crystal & space group & case & functional & remark & work function [eV] \\
\hline
BaPtAl$_2$ & Cmcm & (001) facet, 14.6 Å thick film & r²SCAN & - & 3.33 \\
Ti$_2$CuAl$_3$ & P6$_3$/mmc & (10$\bar{1}$0) facet, 8.9 Å thick film & r²SCAN & - & 4.12 \\
Sr$_2$CuSi & R3m & (11$\bar{2}$0) facet, 6.2 Å thick film & MS-B86bl & - & 2.63 \\
InSn$_3$ & - & slab model of the (0001) surface, t ≈ 11 Å, outermost In atoms replaced with Al & LDA & - & 4.26 \\
MnFe$_4$Al$_3$ & P4/mmm & (110) facet, 4.0 Å thick film & GGA-PBEsol & - & 4.39 \\
YScAuAg & P4mm & (110) facet, 4.9 Å thick film & TM & - & 3.48 \\
Au$_2$GeSb & R$\bar{3}$m & (11$\bar{2}$0) facet, 4.0 Å thick film & HISS & doubtful & 4.46 \\
VSnO$_4$ & I4$_1$md & (100) facet, 9.8 Å thick film & r²SCAN & - & 5.28 \\
Zr$_2$WVC$_4$ & R3m & (11$\bar{2}$0) facet, 6.3 Å thick film & r2SCAN+SOC & - & 3.56 \\
WCu$_4$Al$_3$ & - & slab model of the (110) surface, t ≈ 8 Å, outermost Al atoms replaced with Pt & rev-vdW-DF2 & - & 5.06 \\
Nb$_2$Sn$_3$ & Cmce & (001) facet, 10.6 Å thick film & HSE & - & 4.22 \\
UMn$_4$P$_2$ & P4$_2$/mnm & (001) facet, 8.9 Å thick film & PBEsol+SOC & doubtful & 3.97 \\